Computed values

An Ar interstitial in cubic Ta [Im-3m] (at 1 bar Ar, assuming no compound formation) was studied in RPBE on rescaled r2SCAN geometries (remark: not checked against measurements), where its log₁₀ solubility of Ar (Ar/host atomic ratio) at 100 °C equals -130.6, its log₁₀ solubility of Ar (Ar/host atomic ratio) at 400 °C equals -75.3 and its log₁₀ solubility of Ar (Ar/host atomic ratio) at 800 °C equals -49.6.